Calculated properties

DFT (PBEsol) gives Ir diffusion in bulk hcp Ru (remark: the same calculation in r2SCAN missed its lab check) an energy barrier for migration of the pair formed by Ir on a Ru site and a Ru vacancy of 2.69 eV.